Simulation summary

Q: What does DFT (r2SCAN) give for Fe1 Hf1 Pt2 (I4/mmm)?
A: The distance between the nearest iron and platinum atoms is 2.80 Å and the distance between the nearest hafnium and platinum atoms is 2.80 Å.

Task: estimate the DFT (r2SCAN) result for F12 In1 K6 (R-3).
Answer: F–F nearest-neighbor distance 1.97 Å, distance between the nearest indium and fluorine atoms 2.09 Å and distance between the nearest potassium and fluorine atoms 2.59 Å

Q: What does DFT (r2SCAN) give for Ba3 In2 Rh3 (Pnma)?
A: The distance between the nearest rhodium and indium atoms is 2.63 Å and the distance between the nearest barium and rhodium atoms is 3.02 Å.

Task: estimate the DFT (r2SCAN) result for Be1 Lu1 Rb1 S3 (Cmcm).
Answer: distance between the nearest beryllium and sulfur atoms 2.08 Å, distance between the nearest lutetium and sulfur atoms 2.65 Å and distance between the nearest rubidium and sulfur atoms 3.38 Å

Task: estimate the r2SCAN+U result for Ce3 La1 O4 (Pm-3m).
Answer: distance between the nearest cerium and oxygen atoms 2.54 Å and distance between the nearest lanthanum and oxygen atoms 2.54 Å

Q: What does DFT (r2SCAN) give for Cs1 Ir1 O6 Te1 (Imma)?
A: The distance between the nearest iridium and oxygen atoms is 1.90 Å, the distance between the nearest tellurium and oxygen atoms is 1.92 Å and the distance between the nearest cesium and oxygen atoms is 3.06 Å.

Task: estimate the r2SCAN+rVV10 result for CaYAgSe3 (P21/m).
Answer: distance between the nearest silver and selenium atoms 2.62 Å, distance between the nearest yttrium and selenium atoms 2.86 Å and distance between the nearest calcium and selenium atoms 2.99 Å

Task: estimate the DFT (r2SCAN) result for Cu3 Ge4 Pd1 Y2 (P-4m2).
Answer: distance between the nearest copper and germanium atoms 2.34 Å, distance between the nearest palladium and germanium atoms 2.48 Å and distance between the nearest yttrium and germanium atoms 3.14 Å

Q: What does DFT (r2SCAN) give for La2NiPdAs2 (P-6m2)?
A: The distance between the nearest nickel and arsenic atoms is 2.48 Å, the distance between the nearest palladium and arsenic atoms is 2.48 Å and the distance between the nearest lanthanum and arsenic atoms is 3.18 Å.

Task: estimate the DFT (r2SCAN) result for Ga1 Ru3 V2 (P4/mmm).
Answer: distance between the nearest vanadium and ruthenium atoms 2.55 Å and distance between the nearest ruthenium and gallium atoms 2.62 Å

Q: What does DFT (r2SCAN) give for La2 Mn1 Rh3 Sn4 (P-4m2)?
A: The distance between the nearest rhodium and tin atoms is 2.61 Å, the distance between the nearest manganese and tin atoms is 2.71 Å and the distance between the nearest lanthanum and tin atoms is 3.43 Å.

Task: estimate the r2SCAN+U result for Mg2FeTaO6 (P21/m).
Answer: distance between the nearest tantalum and oxygen atoms 1.96 Å, distance between the nearest magnesium and oxygen atoms 2.01 Å and distance between the nearest iron and oxygen atoms 2.02 Å